Computed values

CrTiSr2O6 (space group P4/mmm, no. 123) was studied in MACE-MPA-0 (machine-learned potential), where its modulus of rigidity (Hill average) equals 87.97 GPa, its VRH-averaged elastic modulus E equals 222.6 GPa, its single-crystal elastic constant C11 equals 268.6 GPa, its single-crystal elastic constant C12 equals 104.0 GPa, its single-crystal elastic constant C13 equals 102.6 GPa and its single-crystal elastic constant C33 equals 267.4 GPa. Within MACE-MPA-0 (machine-learned potential), Li4Fe4As3Bi (space group P4mm, no. 99) is found to have a modulus of rigidity (Hill average) of 25.35 GPa, a VRH-averaged elastic modulus E of 65.11 GPa, a single-crystal elastic constant C11 of 92.34 GPa, a single-crystal elastic constant C12 of 22.11 GPa, a single-crystal elastic constant C13 of 32.32 GPa and a single-crystal elastic constant C33 of 96.14 GPa. In2IrLi (space group Fm-3m, no. 225) was studied in PET-OMat-S (machine-learned potential), where its modulus of rigidity (Hill average) equals 35.45 GPa, its VRH-averaged elastic modulus E equals 94.97 GPa, its single-crystal elastic constant C11 equals 117.3 GPa, its single-crystal elastic constant C12 equals 89.24 GPa, its single-crystal elastic constant C44 equals 64.75 GPa and its νH equals 0.339. Within MACE-MPA-0 (machine-learned potential), NiSc5Sb3 (space group P6_3/mcm, no. 193) is found to have a modulus of rigidity (Hill average) of 37.70 GPa, a VRH-averaged elastic modulus E of 95.69 GPa, a single-crystal elastic constant C11 of 140.1 GPa, a single-crystal elastic constant C12 of 60.32 GPa, a single-crystal elastic constant C13 of 33.81 GPa and a single-crystal elastic constant C33 of 101.4 GPa. ordered AlP0.625As0.375 (space group Pm, no. 6) was studied in GFN1-xTB (tight binding), where its modulus of rigidity (Hill average) equals 34.28 GPa and its VRH-averaged elastic modulus E equals 88.21 GPa. VTaO4 (space group P-42_1m, no. 113) was studied in PET-OMat-S (machine-learned potential), where its modulus of rigidity (Hill average) equals 86.96 GPa, its VRH-averaged elastic modulus E equals 229.1 GPa, its single-crystal elastic constant C11 equals 276.9 GPa, its single-crystal elastic constant C12 equals 189.1 GPa, its single-crystal elastic constant C13 equals 144.5 GPa and its single-crystal elastic constant C33 equals 377.3 GPa. HfSi5N8 (space group I-4) was studied in PET-MAD-S 1.6 (machine-learned potential), where its modulus of rigidity (Hill average) equals 92.67 GPa, its VRH-averaged elastic modulus E equals 246.2 GPa, its single-crystal elastic constant C11 equals 309.7 GPa, its single-crystal elastic constant C12 equals 247.0 GPa, its single-crystal elastic constant C13 equals 189.7 GPa and its single-crystal elastic constant C33 equals 294.9 GPa. cubic ZrSrO3 was studied in PET-OMAD-S (machine-learned potential), where its modulus of rigidity (Hill average) equals 89.02 GPa, its VRH-averaged elastic modulus E equals 224.6 GPa, its single-crystal elastic constant C11 equals 327.9 GPa, its single-crystal elastic constant C12 equals 71.78 GPa, its single-crystal elastic constant C44 equals 69.55 GPa and its νH equals 0.262. As measured, ZrSrO3 (Pnma) has a Poisson's ratio of 0.25. As measured, ZrSrO3 (perovskite, Pnma) has a Young's modulus of 170 GPa. ordered Sn1.5Si1.5N4 (space group P-6, no. 174) was studied in PET-MAD-S 1.6+D3(BJ) (machine-learned potential), where its modulus of rigidity (Hill average) equals 67.35 GPa, its VRH-averaged elastic modulus E equals 172.9 GPa, its single-crystal elastic constant C11 equals 210.0 GPa, its single-crystal elastic constant C12 equals 104.7 GPa, its single-crystal elastic constant C13 equals 55.53 GPa and its single-crystal elastic constant C33 equals 361.4 GPa. Within LDA, CdF2 (space group Fm-3m, no. 225) (on the lattice of HgF2) is found to have a modulus of rigidity (Hill average) of 28.95 GPa, a VRH-averaged elastic modulus E of 78.35 GPa, a single-crystal elastic constant C11 of 166.5 GPa, a single-crystal elastic constant C12 of 50.11 GPa and a single-crystal elastic constant C44 of 17.40 GPa. Experiment gives unstrained CdF2 (cubic, Fm-3m) a C44 of 21.8 GPa. Experiment gives unstrained CdF2 (fluorite, Fm-3m) a shear modulus of 33.01 GPa (295 K, Hill average of single-crystal constants, ultrasonic pulse), a C11 of 184 GPa (single crystal, 295 K) and a C12 of 66.2 GPa (single crystal, 295 K). ordered Ga0.5Al0.5Sb (space group Ima2, no. 46) was studied in PET-OMat-S (machine-learned potential), where its modulus of rigidity (Hill average) equals 29.15 GPa, its VRH-averaged elastic modulus E equals 72.68 GPa, its highest Γ-point phonon frequency of the simulation cell equals 317.7 1/cm and its energy per atom referenced to the P-4m2 atomic arrangement equals -0.376 meV atom⁻¹. Within MACE-MPA-0 (machine-learned potential), Ge7S2Se5 (space group R-3m, no. 166) is found to have a modulus of rigidity (Hill average) of 32.83 GPa, a VRH-averaged elastic modulus E of 84.08 GPa, a single-crystal elastic constant C11 of 105.7 GPa, a single-crystal elastic constant C12 of 34.52 GPa, a single-crystal elastic constant C13 of 51.49 GPa and a single-crystal elastic constant C33 of 88.14 GPa.